First-principles data

Formula & Space group & Theory & Electron affinity by the slab's functional [eV] & Ionisation energy by the slab's functional [eV] \\
\hline
AuNa$_5$O$_2$Se(100) slab & P4/mmm & r2SCAN+rVV10 & 2.15 & 4.13 \\